{"formula": "isolated system of one neutral lanthanum atom and one neutral rhenium atom", "case": "lowest electronic state found, relative to the separated-atom limit", "xc": "scalar-relativistic LDA", "remark": "not checked against measurements; lacks spin-orbit coupling, which matters here", "V(r = 1.8 Å) [eV]": -1.048, "V(r = 2 Å) [eV]": -4.769, "V(r = 2.2 Å) [eV]": -5.716}